## one oxygen atom introduced into the amorphous W$_{50}$Si$_{20}$N$_{30}$ structure, in one cell, at the highest saddle of the easiest endless path, with nearby atoms Si 1.69, Si 1.99, W 2.04, W 2.46 Å away
r2SCAN meta-GGA results
remark: a learned potential made the glass
lowest of three O normal-mode frequencies (imaginary), host fixed: 212 cm⁻¹
frequency of the second-lowest of the three oxygen vibrational modes with the host held fixed: 376 cm⁻¹
O vibrational frequency (frozen host, highest of three modes): 780 cm⁻¹